- tetra-auricupride (AuCu), +1% uniaxial strain along [110]: rVV10+SOC density of states within about 0.2 eV of the Fermi level 0.327 states/eV per atom, mean Fermi velocity 9.013 10⁵ m/s, energy relative to the unstrained cell 0.303 meV/atom, uniaxial stress, positive in tension 0.572 GPa
- orthorhombic Co1 Ir1 Nb1 Ru1 in Pmmm, #47, at 4.5 GPa: SCAN density of states within about 0.2 eV of the Fermi level 0.745 states/eV per atom, mean Fermi velocity 4.292 10⁵ m/s
- orthorhombic ordered Cd$_{0.75}$Hg$_{0.25}$Se$_{0.25}$Te$_{0.75}$ in Amm2, #38: DFT-PBEsol density of states within about 0.2 eV of the Fermi level 0.298 states/eV per atom, shear modulus (Hill average) 16.51 GPa, Young's modulus (Hill average) 44.56 GPa, Poisson's ratio (Hill average) 0.350, longitudinal speed of sound in a polycrystal 3.014 km/s, transverse speed of sound in a polycrystal 1.449 km/s
- hexagonal In1 Sc1 Se2 in P6$_3$/mmc, #194, on the lattice of ScInS2: SCAN density of states within about 0.2 eV of the Fermi level 0.115 states/eV per atom
- MgTiCuPt in I-4m2, on the lattice of MgTiIrPt: DFT (LDA) density of states within about 0.2 eV of the Fermi level 0.776 states/eV per atom, mean Fermi velocity 2.784 10⁵ m/s
- NiAlCu2 in I-4m2: DFT-PBEsol density of states within about 0.2 eV of the Fermi level 0.428 states/eV per atom, mean Fermi velocity 6.538 10⁵ m/s, shear modulus (Hill average) 60.93 GPa, Young's modulus (Hill average) 163.3 GPa, elastic constant C11 211.0 GPa, elastic constant C12 140.3 GPa
- monoclinic S2 Sc3 Se2 in C2/m, #12: AM05 density of states within about 0.2 eV of the Fermi level 0.299 states/eV per atom
- trigonal C1 N4 Ta2 Ti3 in P3m1, #156: PBEsol+SOC density of states within about 0.2 eV of the Fermi level 0.597 states/eV per atom, largest spin moment on one atom 0.378 μB, largest orbital moment on one atom, in size 0.007 μB
- hexagonal S1 Zr2 in P6$_3$/mmc, #194, -1.5% uniaxial strain along [0001]: OFR2 density of states within about 0.2 eV of the Fermi level 0.379 states/eV per atom, energy relative to the unstrained cell 2.997 meV/atom, uniaxial stress, positive in tension -3.292 GPa
- hexagonal In2 Ni3 Sn1 in P6/mmm, #191: DFT (LDA) density of states within about 0.2 eV of the Fermi level 0.546 states/eV per atom
- L12 Pt$_3$Ag in Pm$\bar{3}$m, #221, +0.8% uniaxial strain along [001]: DFT-PBEsol (remark: doubtful) density of states within about 0.2 eV of the Fermi level 0.916 states/eV per atom
- Mg2Zr2Ag in I4/mmm: HSE03 density of states within about 0.2 eV of the Fermi level 0.514 states/eV per atom
- tetragonal F1 S1 Tb1 in P4/nmm, #129: PBEsol+SOC density of states within about 0.2 eV of the Fermi level 2.398 states/eV per atom, largest spin moment on one atom 5.732 μB, largest orbital moment on one atom, in size 1.749 μB
- trigonal Al3 Ni1 Ru2 in P$\bar{3}$m1, #164: DFT (LDA) density of states within about 0.2 eV of the Fermi level 0.230 states/eV per atom
- rhombohedral Lu2 Ni3 Ru1 in R$\bar{3}$m, #166, -3.6% biaxial strain in the (10-10) plane, other dimensions held: DFT-r2SCAN density of states within about 0.2 eV of the Fermi level 0.801 states/eV per atom, energy relative to the unstrained cell 46.69 meV/atom, mean in-plane stress, positive in tension -15.35 GPa
- tetragonal Ta2 W1 in I4/mmm, #139: rMS-RPBEl density of states within about 0.2 eV of the Fermi level 0.917 states/eV per atom, mean Fermi velocity 5.430 10⁵ m/s